DFT results

Compound	Symmetry	Case	Theory	Result
zirconium pentatelluride	Cmcm	2D sheet, 1-layer	r2SCAN+D3(BJ)	cleavage energy 0.3 J/m²
ordered MgS0.5Se0.5	R-3m	point defect Va(Mg)^×, 28-atom supercell, elemental reference states	PET-OMat-S (machine-learned potential)	formation enthalpy 4.0 eV